First-principles data

Within r2SCAN, BiCuO3 (space group Pnma) is found to have an electron mass (along a) of 1.6 m_e, an electron mass (along b) of 1.9 m_e and an electron mass (along c) of 3.4 m_e.

Within r²SCAN+rVV10, Na2Tl3AgCl6 (space group C2/m) is found to have an electron mass (at 4° from the normal to the ab plane) of 0.56 m_e and an electron mass (across that direction) of 0.58 m_e.

Within r2SCAN, PtSc7Cl12 (space group R-3) is found to have an electron mass (in the ab plane) of 6.5 m_e and an electron mass (along c) of 3.0 m_e.

MnPd3O6 (space group Cmmm) was studied in r²SCAN+U, where its electron mass (along b) equals 0.89 m_e, its electron mass (along a) equals 1.5 m_e and its electron mass (along c) equals 1.7 m_e.

Within r²SCAN+rVV10, Ca3As2 (space group P-3m1) is found to have an electron mass (in the ab plane) of 0.89 m_e and an electron mass (along c) of 0.64 m_e.

Within r2SCAN, Yb2Cu2O5 (space group Pna21) is found to have an electron mass (along b) of 11 m_e and an electron mass (along c) of 40 m_e.

Within r²SCAN+rVV10, C12H9NO4 (space group P-1) is found to have an electron mass (at 2° from b) of 3.1 m_e and an electron mass (at 9° from the normal to the bc plane) of 43 m_e.

Tl2PbVCl6 (space group P-1) was studied in r²SCAN+U+rVV10, where its electron mass (at 6° from [111]) equals 0.86 m_e, its electron mass (at 19° from the normal to the ac plane) equals 0.96 m_e and its electron mass (at 8° from [10−1]) equals 2.3 m_e.

Rb2CdCr2O8·2H2O (space group P-1) was studied in r2SCAN, where its electron mass (at 7° from [10−1]) equals 2.9 m_e, its electron mass (at 6° from b) equals 7.4 m_e and its electron mass (at 25° from [1−11]) equals 14 m_e.

C14H16S4 (space group P-1) was studied in r²SCAN+rVV10, where its electron mass (along b) equals 1.7 m_e and its electron mass (at 2° from a) equals 8.6 m_e.

LiPdIrF6 (space group P-31c) was studied in r2SCAN, where its electron mass (in the ab plane) equals 39 m_e.

C10H12N2O2S (space group P-1) was studied in r²SCAN+rVV10, where its electron mass (at 4° from a) equals 2.2 m_e, its electron mass (at 7° from b) equals 19 m_e and its electron mass (at 3° from the normal to the ab plane) equals 36 m_e.

Cs3AuHF (space group P21/m) was studied in r²SCAN+rVV10, where its electron mass (along b) equals 0.36 m_e, its electron mass (normal to the ab plane) equals 0.84 m_e and its electron mass (along a) equals 1.0 m_e.

C30H28F4N12O6 (space group P-1) was studied in r²SCAN+rVV10, where its electron mass (at 2° from a) equals 36 m_e.

TaVO4 (space group P2/c) was studied in r²SCAN+U, where its electron mass (along b) equals 2.0 m_e, its electron mass (at 37° from the normal to the ab plane) equals 7.6 m_e and its electron mass (at 37° from a) equals 11 m_e.

Within r²SCAN+rVV10, Cs3HoSb2 (space group Ibam) is found to have an electron mass (along a) of 0.41 m_e, an electron mass (along b) of 0.58 m_e and an electron mass (along c) of 0.64 m_e.

Within r²SCAN+rVV10, SnGeSe2 (space group P21/m) is found to have an electron mass (at 24° from the normal to the bc plane) of 0.25 m_e, an electron mass (along b) of 0.34 m_e and an electron mass (at 2° from [10−1]) of 0.58 m_e.

manganese selenide (space group R-3m) was studied in r2SCAN, where its electron mass (in the ab plane) equals 0.71 m_e.

Within r²SCAN+U, LaY3Cr4O12 (space group Pm) is found to have an electron mass (along [10−1]) of 1.1 m_e, an electron mass (along b) of 1.3 m_e and an electron mass (at 2° from [101]) of 1.5 m_e.

Within r²SCAN+rVV10, AlPSe3 (space group C2/m) is found to have an electron mass (along b) of 0.13 m_e, an electron mass (at 6° from the normal to the bc plane) of 0.74 m_e and an electron mass (at 6° from c) of 6.3 m_e.

Within r²SCAN+U, KFeTi2O6 (space group C2/c) is found to have an electron mass (along b) of 3.1 m_e, an electron mass (at 6° from [10−1]) of 4.2 m_e and an electron mass (at 21° from the normal to the ab plane) of 16 m_e.

Within r2SCAN, Cs4Ca3F10 (space group I4/mmm) is found to have an electron mass (in the ab plane) of 0.50 m_e and an electron mass (along c) of 1.4 m_e.

silver hexathiohypodiphosphate (space group P212121) was studied in r2SCAN, where its electron mass (along a) equals 0.42 m_e, its electron mass (along b) equals 0.53 m_e and its electron mass (along c) equals 3.5 m_e.

TlPb2NpBr8 (space group P2/m) was studied in r²SCAN+rVV10, where its electron mass (along b) equals 12 m_e, its electron mass (at 2° from the normal to the bc plane) equals 28 m_e and its electron mass (at 2° from c) equals 34 m_e.

Cs6ZnF8 (space group R-3) was studied in r2SCAN, where its electron mass (in the ab plane) equals 0.50 m_e and its electron mass (along c) equals 0.54 m_e.

C14H4N2O8Pb2 (space group C2/c) was studied in r²SCAN+rVV10, where its electron mass (along b) equals 1.5 m_e and its electron mass (along c) equals 2.5 m_e.

Within r²SCAN+U, calcium ferrite (space group Cmcm) is found to have an electron mass (along b) of 3.0 m_e, an electron mass (along a) of 5.1 m_e and an electron mass (along c) of 7.2 m_e.

Within r2SCAN, K2MgZnF6 (space group P4/mmm) is found to have an electron mass (in the ab plane) of 0.57 m_e and an electron mass (along c) of 0.53 m_e.

Within r2SCAN, K3Na3ZnF8 (space group R-3m) is found to have an electron mass (in the ab plane) of 0.58 m_e and an electron mass (along c) of 0.62 m_e.

C6H14CuN2O6 (space group P21) was studied in r²SCAN+rVV10, where its electron mass (along b) equals 21 m_e.

CuPdCl6 (space group C2/m) was studied in r²SCAN+rVV10, where its electron mass (at 2° from [101]) equals 2.2 m_e, its electron mass (along b) equals 7.8 m_e and its electron mass (at 2° from [10−1]) equals 29 m_e.

Within r²SCAN+rVV10, C8H24Ge2InP (space group P-1) is found to have an electron mass (at 14° from the normal to the bc plane) of 0.48 m_e, an electron mass (at 20° from [111]) of 0.51 m_e and an electron mass (at 19° from the normal to the ab plane) of 0.59 m_e.